Formula & Symmetry & System & Method & Remark & Result \\
\hline
interstitial O in amorphous InGaZnO4 of low density (5.24 g/cm³) & - & at a site where it rests at charge 0 as a peroxide ion, with O bonded to In at 2.15 Å, In at 2.43 Å, and O bonded to In at 2.15 Å, In at 2.23 Å & DFT (r2SCAN) & a learned potential made the glass; not checked against measurements, and a related check on crystals missed; one site in one model; includes a lasting rearrangement of the glass & ε(0/2-) − Ev 0.50 eV \\
nickel ad-atom on a free-standing GaS sheet one layer thick & - & - & dielectric-dependent range-separated hybrid r2SCAN & such values missed their lab check & ε(+/0) − Ev 1.64 eV; donor ionization energy (+/0) 2.65 eV; ε(+1/0) − E_vac -5.69 eV \\
HfZrO4 & P21 & W on Zr's site, an ordered alloy & DD-RSH-CAM & spin-orbit coupling matters here, and is left out; less sure for a partly filled d or f shell; the carriers may be the host's own; a charge may not be stable & ε(3-/4-) − Ev 6.22 eV; Ec − ε(3-/4-) 0.52 eV \\
substitutional Mo on the Se site in freestanding 2H-MoSe2 monolayer & - & - & r2SCAN+rVV10 & such values missed their lab check & ε(+/0) − Ev 0.31 eV; donor ionization energy (+/0) 1.26 eV; ε(+1/0) − E_vac -5.27 eV; acceptor ionization energy (0/-) 1.22 eV; Ec − ε(0/-) 0.35 eV; ε(0/-1) − E_vac -4.36 eV \\